{"formula": "Pt2SSe", "sg": "P-4m2", "case": "-3% uniaxial strain along [110], other dimensions held", "xc": "DFT-LDA", "computed smallest direct gap [eV]": 0.252}
{"formula": "ordered PbTi₀.₅Hf₀.₅O₃", "sg": "P4mm, #99", "xc": "HSE06 hybrid DFT", "computed smallest direct gap [eV]": 3.423}
{"formula": "HfAg₃NaS₄", "sg": "P4̄3m, #215", "xc": "ωB97X", "computed smallest direct gap [eV]": 7.392}
{"formula": "AgScSr₂O₄", "sg": "P4/mmm, #123", "xc": "CAM-B3LYP", "computed smallest direct gap [eV]": 6.381}
{"formula": "Ba2YAg5S6", "sg": "C2/m", "case": "-0.5% biaxial strain in the (010) plane", "xc": "r2SCAN meta-GGA", "computed smallest direct gap [eV]": 1.862}
{"formula": "ordered Sn₀.₅Ge₀.₅S₀.₂₅Te₀.₇₅", "sg": "R3m, #160", "case": "+1.5% biaxial strain in the (0001) plane", "xc": "PBE0", "computed smallest direct gap [eV]": 1.340}
{"formula": "Ga3Al2P5", "sg": "R3m", "xc": "HSE06 hybrid DFT", "computed smallest direct gap [eV]": 2.808}
{"formula": "ordered In₀.₅Al₀.₅P₀.₂₅Sb₀.₇₅", "sg": "P3m1, #156", "xc": "HSE06 hybrid DFT", "computed smallest direct gap [eV]": 0.245}